crystal, space group, method, result
orthorhombic ErCoSi₂, "Cmcm, No. 63", r2SCAN, absorptive part of the interband relative permittivity at 3 eV 12; absorptive part of the interband relative permittivity at 5 eV 9.5
Mg8Ir2Ag, C2/m, r2SCAN, absorptive part of the interband relative permittivity at 3 eV 11; absorptive part of the interband relative permittivity at 5 eV 3.7
Pt3AlB, R-3c, r2SCAN, absorptive part of the interband relative permittivity at 3 eV 18; absorptive part of the interband relative permittivity at 5 eV 8.4
orthorhombic Mg₂Pd₈Te, "Immm, No. 71", r2SCAN, absorptive part of the interband relative permittivity at 0.5 eV 64; absorptive part of the interband relative permittivity at 0.75 eV 46; absorptive part of the interband relative permittivity at 1 eV 36; absorptive part of the interband relative permittivity at 1.25 eV 30; absorptive part of the interband relative permittivity at 1.5 eV 26; absorptive part of the interband relative permittivity at 2 eV 17
tetragonal Mg₅Rh₄Ir, "P4/mmm, No. 123", r2SCAN, absorptive part of the interband relative permittivity at 3 eV 8.5; absorptive part of the interband relative permittivity at 5 eV 5.8
Cu2ZnGaS4, I-42m, r2SCAN, absorptive part of the interband relative permittivity at 3 eV 0.65; absorptive part of the interband relative permittivity at 5 eV 6.1
tetragonal Ag₉Zn₂Ga, "P4/mmm, No. 123", r2SCAN, absorptive part of the interband relative permittivity at 0.5 eV 91; absorptive part of the interband relative permittivity at 0.75 eV 34; absorptive part of the interband relative permittivity at 1 eV 17; absorptive part of the interband relative permittivity at 1.25 eV 11; absorptive part of the interband relative permittivity at 1.5 eV 9.0; absorptive part of the interband relative permittivity at 2 eV 6.1
tetragonal YAuGa₃, "I4mm, No. 107", r2SCAN, absorptive part of the interband relative permittivity at 3 eV 19; absorptive part of the interband relative permittivity at 5 eV 7.4
V2MoAu, P4/nmm, r2SCAN, absorptive part of the interband relative permittivity at 3 eV 20; absorptive part of the interband relative permittivity at 5 eV 11
tetragonal HfZn₂Sn, "P4/mmm, No. 123", r2SCAN, absorptive part of the interband relative permittivity at 0.5 eV 17; absorptive part of the interband relative permittivity at 0.75 eV 16; absorptive part of the interband relative permittivity at 1 eV 15; absorptive part of the interband relative permittivity at 1.25 eV 13; absorptive part of the interband relative permittivity at 1.5 eV 16; absorptive part of the interband relative permittivity at 2 eV 23
monoclinic Y₄Ag₃In₂, "C2/m, No. 12", r2SCAN, absorptive part of the interband relative permittivity at 3 eV 11; absorptive part of the interband relative permittivity at 5 eV 5.6
cubic EuPd₃, "Pm-3m, No. 221", r2SCAN, absorptive part of the interband relative permittivity at 0.5 eV 14; absorptive part of the interband relative permittivity at 0.75 eV 28; absorptive part of the interband relative permittivity at 1 eV 13; absorptive part of the interband relative permittivity at 1.25 eV 7.8; absorptive part of the interband relative permittivity at 1.5 eV 12; absorptive part of the interband relative permittivity at 2 eV 16
orthorhombic CaPd₂Bi, "Pmmn, No. 59", r2SCAN, absorptive part of the interband relative permittivity at 3 eV 8.1; absorptive part of the interband relative permittivity at 5 eV 7.2
tetragonal Ta₄MnNi, "I422, No. 97", r2SCAN, absorptive part of the interband relative permittivity at 0.5 eV 93; absorptive part of the interband relative permittivity at 0.75 eV 64; absorptive part of the interband relative permittivity at 1 eV 51; absorptive part of the interband relative permittivity at 1.25 eV 40; absorptive part of the interband relative permittivity at 1.5 eV 36; absorptive part of the interband relative permittivity at 2 eV 26
Hf10Ga6N, P-31m, r2SCAN, absorptive part of the interband relative permittivity at 3 eV 13; absorptive part of the interband relative permittivity at 5 eV 8.8
tetragonal MgPt₆Sn, "P4/mmm, No. 123", r2SCAN, absorptive part of the interband relative permittivity at 3 eV 14; absorptive part of the interband relative permittivity at 5 eV 6.8
tetragonal La₂YCoIn, "P4/mmm, No. 123", r2SCAN, absorptive part of the interband relative permittivity at 0.5 eV 66; absorptive part of the interband relative permittivity at 0.75 eV 53; absorptive part of the interband relative permittivity at 1 eV 42; absorptive part of the interband relative permittivity at 1.25 eV 26; absorptive part of the interband relative permittivity at 1.5 eV 13; absorptive part of the interband relative permittivity at 2 eV 16
orthorhombic Y₆Ru₅Zn, "Cmmm, No. 65", r2SCAN, absorptive part of the interband relative permittivity at 3 eV 12; absorptive part of the interband relative permittivity at 5 eV 9.0
monoclinic Mg₂Pd₄Pt₃, "C2/m, No. 12", r2SCAN, absorptive part of the interband relative permittivity at 0.5 eV 70; absorptive part of the interband relative permittivity at 0.75 eV 52; absorptive part of the interband relative permittivity at 1 eV 45; absorptive part of the interband relative permittivity at 1.25 eV 41; absorptive part of the interband relative permittivity at 1.5 eV 36; absorptive part of the interband relative permittivity at 2 eV 25
MgZrBi2, P4/mmm, r²SCAN+rVV10, absorptive part of the interband relative permittivity at 0.5 eV 47; absorptive part of the interband relative permittivity at 0.75 eV 47; absorptive part of the interband relative permittivity at 1 eV 46; absorptive part of the interband relative permittivity at 1.25 eV 26; absorptive part of the interband relative permittivity at 1.5 eV 19; absorptive part of the interband relative permittivity at 2 eV 18
tetragonal Zr₂MoB₂, "P4/mbm, No. 127", r2SCAN, absorptive part of the interband relative permittivity at 0.5 eV 62; absorptive part of the interband relative permittivity at 0.75 eV 43; absorptive part of the interband relative permittivity at 1 eV 36; absorptive part of the interband relative permittivity at 1.25 eV 29; absorptive part of the interband relative permittivity at 1.5 eV 20; absorptive part of the interband relative permittivity at 2 eV 13
tetragonal TaAuZn₂, "P4mm, No. 99", r2SCAN, absorptive part of the interband relative permittivity at 3 eV 18; absorptive part of the interband relative permittivity at 5 eV 11
tetragonal Ba₁₀As₄O₃, "I4/mmm, No. 139", r²SCAN+rVV10, absorptive part of the interband relative permittivity at 0.5 eV 23; absorptive part of the interband relative permittivity at 0.75 eV 8.9; absorptive part of the interband relative permittivity at 1 eV 2.6; absorptive part of the interband relative permittivity at 1.25 eV 0.91; absorptive part of the interband relative permittivity at 1.5 eV 0.67; absorptive part of the interband relative permittivity at 2 eV 1.6
orthorhombic La₃Rh₂Pd₂Ge₄, "Immm, No. 71", r2SCAN, absorptive part of the interband relative permittivity at 3 eV 12; absorptive part of the interband relative permittivity at 5 eV 8.0